DFT results

Formula	Space group	System	Method	Remark	Result	experiment
CsCl-type ZrRh	-	-	PBE	-	density of states N(E) averaged over approximately EF ± 0.2 eV 0.967 states/eV per atom; average Fermi velocity 5.403 10⁵ m/s	-
Ta2Se5	Cmmm	-	PBEsol	-	ΔEf -0.36 eV per atom	-
InAl4P2As3	R3m	-	PBEsol	-	unit-cell edge length a 4.009 Å; unit cell dimension c 49.29 Å; ρ_calc 3.700 g cm⁻³; mean distance to the closest neighbouring atom 2.435 Å; minimum first-shell distance around P 2.373 Å; longest center-to-vertex distance in the P coordination polyhedron 2.543 Å	-
Nb3Cr2N5	C2/m	-	r²SCAN	-	density of states N(E) averaged over approximately EF ± 0.2 eV 0.382 states/eV per atom; spin polarization around the Fermi energy 15.54 %; highest spin magnetic moment among all atomic sites 2.824 Bohr magnetons	-
ZrTaSe4	-	2D form	PBE	-	workfunction 4.92 eV	-
CdHgPCl	Pmm2	-1.2% (010) biaxial strain	PBE+D3(BJ)	without LO-TO splitting	highest-frequency Γ mode without LO–TO splitting 372 cm^-1	-
ordered Sn0.125Ge0.25Si0.625	P3m1	-	GFN1-xTB (tight binding)	-	calculated Eg 0.00 eV	-
ordered InCl0.5I0.5	Amm2	-	PBE+D2	-	calculated lowest direct band-gap energy E_dir 1.230 eV	-
Zn2SnGeO6	R3	-	LDA	-	atomic volume 10.2 A^3/atom	-
MgZnSeTe	R3m	-	GLLB-SC	-	electron effective mass 0.15 m_e	-
WMo2S6	Cm	under uniaxial strain of +1.5% in the [010] direction	GW (G0W0@PBE)	-	calculated lowest direct band-gap energy E_dir 1.638 eV	-
MgZnO2	Cm	-	PBE	-	electron effective mass 0.26 m_e	-
Al3PAs2	I-4m2	-	PET-OMat-S (machine-learned potential)	-	atomic volume 22.6 A^3/atom	-
ZrTi3Si4	Pm	+1.5% shear strain between [001] and [010]	rSCAN	-	density of states N(E) averaged over approximately EF ± 0.2 eV 0.285 states/eV per atom	-
ZrSiO4	P321	-	r²SCAN	-	ρ_calc 2.504 g cm⁻³; mean distance to the closest neighbouring atom 1.755 Å; unit-cell edge length a 5.309 Å; unit cell dimension c 9.958 Å; average nearest-neighbor distance at the 4-coordinate Zr site 1.954 Å	ZrSiO4 (phase not stated): density 4.51 g/cm³ (293 K, approximate)
Al2GeO5	Pnma	-	PBEsol	-	atomic volume 11.0 A^3/atom	-
Zn2SiGeN4	Pc	+2% biaxial strain in the (001) plane	mBJ	-	calculated lowest direct band-gap energy E_dir 3.674 eV	-
TaNb2N3	R32	-3% (0001) biaxial strain	PBE	-	atomic volume 10.4 A^3/atom	-
Fe2CoPd	P4/mmm	-	LDA	-	density of states N(E) averaged over approximately EF ± 0.2 eV 0.771 states/eV per atom; average Fermi velocity 3.223 10⁵ m/s; spin polarization around the Fermi energy -61.04 %; highest spin magnetic moment among all atomic sites 2.814 Bohr magnetons	-
In2B3N3As2	R3m	4.5 GPa	r2SCAN+rVV10	-	unit-cell edge length a 2.974 Å; unit cell dimension c 48.09 Å; ρ_calc 6.139 g cm⁻³; mean distance to the closest neighbouring atom 1.807 Å; minimum first-shell distance around B 1.496 Å; longest center-to-vertex distance in the B coordination polyhedron 1.795 Å	-
potassium hexafluororhodate(IV) (K2RhF6)	P-3m1	-	r²SCAN	doubtful	calculated Eg 0.31 eV	-
V5BSi3	P63/mcm	-	PBE	-	calculated band gap on the k-point mesh, which may exceed the true gap (0 if below 0.1 eV) 0.00 eV	-
marcasite-type ruthenium diarsenide	Pnnm	+1.6% (001) biaxial strain	PBEsol	-	calculated lowest direct band-gap energy E_dir 0.773 eV	-
ordered In0.75Al0.25N	Cm	+1.5% (001) biaxial strain	TPSS	-	calculated lowest direct band-gap energy E_dir 0.219 eV	-